{"compound": "second transition state in the aqueous cleavage of the P-O bond of PO(OH)2-OSi(OH)3 (a cluster model of phosphosilicate glass) by F⁻", "system": "3 further explicit waters, etchant at 1 mol/L, associative path; at this point: P-O breaks and H transfer", "method": "ωB97M-V/SMD//B3LYP-D4", "P-O WBO (bond to leaving group)": 0.25, "IAO-derived charge of the phosphorus center [e]": 2.26, "intrinsic atomic orbital (IAO) charge of the departing oxygen [e]": -1.06}
{"compound": "transition state in the aqueous cleavage of the P-O bond of [PH(O)2-OCH2CH3]⁻ by acid hydrolysis with H3O⁺", "system": "3 further explicit waters, etchant at 1 mol/L, direct path with no adduct; at this point: P-O forms, P-O breaks and 2 H transfers", "method": "ωB97M-V/SMD//B3LYP-D4", "P-O WBO (bond to leaving group)": 0.23, "IAO-derived charge of the phosphorus center [e]": 1.91, "intrinsic atomic orbital (IAO) charge of the departing oxygen [e]": -0.60, "bond order (Wiberg) of the nascent P–O bond": 0.28}
{"compound": "first transition state in the aqueous cleavage of the P-O bond of PH(O)(OCH2CH3)-OCH2CH3 by acid hydrolysis with H3O⁺", "system": "3 further explicit waters, etchant at 1 mol/L, associative path; at this point: P-O forms", "method": "ωB97M-V/SMD//B3LYP-D4", "P-O WBO (bond to leaving group)": 0.86, "IAO-derived charge of the phosphorus center [e]": 1.97, "intrinsic atomic orbital (IAO) charge of the departing oxygen [e]": -0.69, "bond order (Wiberg) of the nascent P–O bond": 0.14}
{"compound": "third transition state in the aqueous cleavage of the P-O bond of PO(OH)2-OPO(OH)2 (a cluster model of phosphosilicate glass) by HF", "system": "3 further explicit waters, etchant at 1 mol/L, associative path; at this point: P-O breaks and H transfer", "method": "ωB97M-V/SMD//B3LYP-D4", "P-O WBO (bond to leaving group)": 0.25, "IAO-derived charge of the phosphorus center [e]": 2.31, "intrinsic atomic orbital (IAO) charge of the departing oxygen [e]": -1.05}